Within HSE06, an O vacancy with added H and F near the interface of nitrided SiO2 on the polar faces of 4H-SiC (0.9 Å into the amorphous SiO2 from interface 1, the Si face, (0001), of 4H-SiC against nitrided SiO2) (remark: one site in one model) is found to have a net spin moment (charge state +1) of 1 μB and a largest Hirshfeld spin of one atom, on C (charge state +1) of 0.65 μB.